Calculated properties

compound & case & functional & remark & result \\
\hline
reaction Ru(cymene)(chd)* → Ru(chd)* + cymene* on Ru(10-15) precovered with 5.9 CO per nm² & 1.69 nm² cell, chd: 1,3-cyclohexadiene, cymene: p-cymene & RPBE//rev-vdW-DF2 & an adsorbate's ring lies on the surface, and has nearly left its metal; the barrier may be too high, as the path starts above the reactants' lowest state; only an estimate, as no saddle converged; the reactant is unbound in this method, so this means little & energy barrier for the surface reaction from the adsorbed initial state 1.49 eV \\
elementary step H₂O* → OH* + H* on Ir(211) precovered with 1.6 cyclopentadienyl groups per nm² & periodic surface cell of 1.82 square nanometres & rev-vdW-DF2 & this method missed its lab check on clean surfaces' barriers & energy barrier for the surface reaction from the adsorbed initial state 0.56 eV; reverse activation barrier from the separately adsorbed products 1.25 eV \\